Computed values

| Crystal | Case | Functional | Remark | Average length of the stretching bonds [Å] |
|---|---|---|---|---|
| otherwise H-covered Si(110) | band of the Si-H stretch of SiH bonded to three Si (2 modes per cell) beside the reacting site before the step SiHCl3(g) → SiHCl2* + Cl* (at two bonded surface atoms (bare Ge and bare Ge)), 1.3 nm² cell | rev-vdW-DF2 | - | 1.506 |
| α-quartz SiO2(0001) with 9.7 geminal silanols per nm² | band of the Si-O stretch of OH bonded to Si (3 modes per cell) at the reacting site before the step O-H* + SiMe3(NMe2) → O-SiMe3* + HNMe2, 1.4 nm² cell | rev-vdW-DF2 | - | 1.638 |
| amorphous InGaZnO₄ surface model (OH coverage = 6.9 nm⁻²) | band of the antisymmetric Mo-O stretch of O bonded to Mo (one mode per cell) at the reacting site before the step O-H* + O-MoO2Cl* → (O)2MoO2* + HCl (earlier: MoO2Cl2 binds at O-H and loses Cl as HCl), cell area 1.2 nm² | rev-vdW-DF2 | one small patch, and a learned potential made the glass | 1.720 |
| (SH + H)/Ge(100)-(2×1) with one pair on every dimer and all pairs oriented alike along the row | band of the S-H stretch of SH bonded to Ge and Hf (one mode per cell) at the reacting site after the step S-H* + HfCl4 → S-HfCl3* + HCl, cell area 1.3 nm² | rev-vdW-DF2 | the product may have lower forms | 1.361 |
| amorphous Si₃N₄ surface terminated with 4.3 NH₂ and 4.3 NH groups per nm² | band of the antisymmetric N-C stretch of CH3 bonded to N (mixed with the rock of CH3 bonded to N; the lower in wavenumber of 2 such; one mode per cell) at the reacting site after the step N-H* + Hf(NMe2)4 → N-Hf(NMe2)3* + HNMe2, cell area 1.2 nm² | GGA-PBEsol | one small patch, and a learned potential made the glass; the product may have lower forms | 1.474 |
| clean Ru(0001) | band of the antisymmetric Ti-Cl stretch of Cl bonded to Ru and Ti (one mode per cell) at the reacting site after the step TiCl4 → TiCl3* + Cl*, cell area 1.0 nm² | GGA-PBEsol | the product may have lower forms | 2.328 |